[dielectric-dependent r²SCAN hybrid on r²SCAN geometries] silicon carbide (space group P6_3mc, hexagonal), N on C's site at the Si core of the basal 90° Shockley partial, 4H polytype, Burgers vector 1/3⟨1-100⟩, line along ⟨11-20⟩, glide plane (0001), core structure: glide set, with the double-period reconstruction, one defect per 12.3 Å of line (remark: the same calculation in r2SCAN missed its lab check in Si): binding energy to the dislocation in charge state +1 (positive = attractive) = 0.37 eV
[HSE06 on r²SCAN geometries] silicon (space group Fd-3m, cubic), interstitial K at the Frank partial of interstitial type, Burgers vector 1/3⟨111⟩, line along ⟨110⟩, fault plane (111), core structure: 5/7 ring, with every atom fourfold, one defect per 15.4 Å of line (remark: the same calculation in r2SCAN missed its lab check): segregation energy to the dislocation with E_F at VBM + 0.19 eV, sign chosen so that positive means attraction = 2.61 eV, segregation energy to the dislocation with E_F at VBM + 0.8 eV, sign chosen so that positive means attraction = 2.99 eV
[HSE06 on r²SCAN geometries] GaAs (space group F-43m), interstitial Cu at the As core of the 90° Shockley partial, Burgers vector 1/6⟨112⟩, line along ⟨110⟩, glide plane (111), core structure: glide set, with the double-period reconstruction, one defect per 16.0 Å of line (remark: the same calculation in r2SCAN missed its lab check in Si; includes the potential of a charged line, which depends on the cell): defect–dislocation binding energy at midgap E_F, q = -1 at the core and q = +1 in the bulk, positive for attraction = 0.82 eV, binding energy to the dislocation in charge state +1 (positive = attractive) = 0.08 eV
[RPBE on PBEsol geometries] molybdenum (space group Im-3m, cubic), In on Mo's site at the ⟨100⟩ edge dislocation, ⟨100⟩(011) slip system, dislocation line along ⟨011⟩, one defect every 8.9 Å along the dislocation (remark: the same calculation in r2SCAN missed its lab check in other metals): defect–dislocation interaction energy, with attraction counted as positive = 1.45 eV
[HSE06 on r²SCAN geometries] gallium nitride (space group P6_3mc, hexagonal), Si on Ga's site at the threading screw (c-type) dislocation, b = [0001], line direction [0001], lowest-energy core found, one defect every 10.4 Å along the line (remark: the same calculation in r2SCAN missed its lab check in Si): binding energy to the dislocation in charge state +1 (positive = attractive) = 0.48 eV
[GGA-PBEsol] tungsten (space group Im-3m, cubic), interstitial N at the 1/2⟨111⟩ edge dislocation, slip vector 1/2⟨111⟩ on (110), line sense along ⟨112⟩, one defect per 7.7 Å of dislocation length (remark: the same calculation in r2SCAN missed its lab check): defect–dislocation interaction energy, with attraction counted as positive = 2.15 eV